low-cristobalite SiO2(101) (single-silanol coverage: 4.9 nm⁻²), band of the bend of OH bonded to In and Si (one mode per cell) at the reacting site after the step In-O-H* + HfCl4 → In-O-HfCl3* + HCl (earlier: InMe3 binds at O-H and loses Me as CH4, then H2O replaces the grafted group's Me with OH, releasing CH4 (twice)), cell area 1.6 nm² by rev-vdW-DF2 (remark: such values missed their lab check in r2SCAN+rVV10; the product may have lower forms) → harmonic wavenumber 1098 cm-1